Compound & System & Method & Remark & Result \\
\hline
(101)-oriented α-cristobalite SiO₂ with a single-silanol surface concentration of 4.9 × 10¹⁴ cm⁻² & Sn atom (in C6H17N3Sn; bonded to 3 N, and to O of the surface) of the adsorbed product of the step O-Sn(NMe2)3* + H → O-Sn(NMe2)2(NMeCH2)* + H2 (earlier: Sn(NMe2)4 binds at O-H and loses NMe2 as HNMe2), at a coverage of 0.61/nm² & PBEsol ΔSCF on r2SCAN+rVV10 geometries & not checked against measurements; the product may have lower forms; less sure, as electrons probably drifted into a level that the hole pulls down & core-level Sn 3d5/2 binding-energy shift (relative to Sn bonded to 4 N in gaseous Sn(NMe2)4) 1.12 eV \\
SiClOH_ads → OH_ads + SiCl_ads step on the Ru/Si-terminated surface of CsCl-type RuSi(110) & - & rev-vdW-DF2 & not checked against measurements & reaction energy relative to isolated adsorbed species, without coadsorbate interactions 0.79 eV \\